PBEsol run on B2 RhAl (space group Pm-3m), at 5 GPa finished: V/N = 12.8 Å^3/atom
PET-OMat-S (machine-learned potential) run on C2 Si1 Ti1 (space group P3m1), +3% biaxial strain in the (0001) plane finished: V/N = 12.3 Å^3/atom